{"compound": "molybdenum phosphide", "space_group": "P6̄m2, No. 187", "method": "optB88-vdW//rev-vdW-DF2", "remark": "not checked against measurements", "formation energy (from solid Mo and black phosphorus) [eV per atom]": -0.64}
{"compound": "Ir₂Al₉", "space_group": "P2₁/c, No. 14", "method": "optB88-vdW//rev-vdW-DF2", "formation energy [eV per atom]": -0.56}
{"compound": "cubic scandium dodecaboride", "method": "RPBE//rev-vdW-DF2", "remark": "not checked against measurements", "formation energy [eV per atom]": -0.21}
{"compound": "platinum pentafluoride", "space_group": "P2₁/c, No. 14", "method": "RPBE//rev-vdW-DF2", "remark": "not checked against measurements; open d shells are described poorly without a U", "formation energy [eV per atom]": -1.09}